Calculated properties

We ran r²SCAN+rVV10 on Au_3 on bare CoSi₂(111) terminated by a Si-Co-Si trilayer (most stable horizontal arrangement) and found that its shortest Au-Au distance in the cluster is 2.81 Å, its shortest adsorbate–Si(surface) distance is 2.45 Å, its Q_Bader of the cluster is -1.21 e, its sum of the Hirshfeld spin moments of the cluster atoms is 0.0 Bohr magnetons and its cluster adhesion energy referenced to the unrelaxed gas-phase cluster in its supported shape (positive means bound) is 8.14 eV.